At the PET-OMAD-S (machine-learned potential) level, Mg3CaS4 (Pm-3m) shows a bulk elastic modulus of 75 GPa.

At the PBEsol level, AlSb (uniaxially strained by +1.5% along [001]) shows a bulk elastic modulus of 52 GPa. Experiment gives unstrained AlSb (4-coordinated, F-43m) a bulk modulus of 57.3 GPa.

At the r2SCAN level, B2 ScRu (Pm-3m) shows a bulk elastic modulus of 151 GPa.

According to PBEsol, Cd3BaO4 (Pm-3m) has a bulk elastic modulus of 112 GPa.